Compound & Space group & System & Functional & Surface energy per unit area [J m⁻²] \\
\hline
Bi$_2$CaO$_6$ & P4$_2$/mnm, No. 136 & (100) facet, outermost layer O, subsurface 2 O and CaBi$_2$ & r²SCAN & 0.74 \\
InF$_3$ & R$\bar{3}$c, No. 167 & (01$\bar{1}$2) facet, outermost layer a half layer of F, subsurface F and In & r²SCAN & 0.78 \\
SnNi$_2$Zr$_2$ & P4/mbm, No. 127 & (110) facet, outermost layer a half layer of Sn, subsurface Zr & r²SCAN & 1.83 \\
LaPd6Bi & P4/mmm & (001) surface, ending in half a plane of PdBi over 2 Pd & r²SCAN & 1.21 \\
C$_6$H$_2$Cl$_4$InN$_2$S$_4$ & Cmcm, No. 63 & (010) facet, outermost layer 2 N, subsurface 4 S and 2 Cl & r²SCAN+rVV10 & 0.19 \\
monazite-type YPO$_4$ & - & (001) facet, outermost layer a half layer of O, subsurface Y & r²SCAN & 0.84 \\
Sr$_2$H$_3$I & P$\bar{3}$m1, No. 164 & (10$\bar{1}$1) facet, outermost layer a half layer of H, subsurface H and Sr$_2$I & r²SCAN & 0.35 \\
GaScO$_3$ & P6$_3$cm, No. 185 & (11$\bar{2}$0) facet, outermost layer Ga$_3$O$_5$, subsurface O & r²SCAN & 1.14 \\
hcp Dy & P6$_3$/mmc, No. 194 & (0001) facet, outermost layer Dy, subsurface Dy & r²SCAN & 1.01 \\
Sr2SiTe2S2 & P21/m & (001) surface, ending in Sr over Te and 2 S & r²SCAN+rVV10 & 0.49 \\
V$_6$O$_{13}$ & Fmmm, No. 69 & (012) facet, outermost layer 0.5 O (out of VO), subsurface V & r²SCAN & 1.36 \\
Ni3Cu & P4/mmm & (100) surface, ending in half a plane of Ni over NiCu & r²SCAN & 2.37 \\